compound; space group; functional; formation energy relative to the convex hull [meV atom⁻¹]; ρ [g/cc]
Cl6 K1 Pu2; P-31m; r²SCAN+U; 24; 4.03